DFT results

- pristine W(110), Br atom (bonded to Hf, and to 2 W of the surface; one of 2 alike) of intact adsorbed HfBr4, adsorbate coverage of 0.88 per nm²: RPBE ΔSCF on r2SCAN+rVV10 geometries (remark: not checked against measurements; at best metastable, as a reacted form is lower) Br 3d5/2 binding energy shift relative to Br bonded to Hf in gas-phase HfBr4 (work function of the adsorbate-free surface added) -1.59 eV
- unimolecular gas-phase decomposition of Ti(SH)3 to Ti(SH)2 + SH: ωB97M-V//ωB97X-D3(BJ) (remark: not checked against measurements) ΔE_diss(0 K) 3.27 eV
- bare Ru(0001), Cl atom (bonded to B, and to Ru of the surface; one of 3 alike) of intact adsorbed BCl3, coverage 0.99 per nm²: r2SCAN on r2SCAN+rVV10 geometries (remark: at best metastable, as a reacted form is lower) ground-state q_Bader(Cl) -0.60 e, Bader atomic charge q(Cl) in the core-hole final state, hole charge counted -0.06 e, adsorbate Bader electron gain in the core-hole state (overstates charge transfer) 0.62
- Si3N4, recoiling N atom, beta-Si3N4, struck atom on a threefold rotation axis, 3 bonds to Si, box of 182 atoms at 0 K, initial kinetic energy 32.6 eV directed at approx. 3° to [11-20], 22° from the vector to a bonded atom, N atom 4.8 Å ahead and 0.2 Å off the recoil line, single simulation: r2SCAN molecular dynamics PKA displacement at t = 25.7 fs 2.39 angstrom, PKA displacement at t = 39.37 fs 2.69 angstrom, PKA displacement at t = 58.36 fs 2.54 angstrom, PKA displacement at t = 87.66 fs 2.31 angstrom, PKA displacement at t = 129.71 fs 1.83 angstrom, PKA displacement at t = 195.67 fs 2.26 angstrom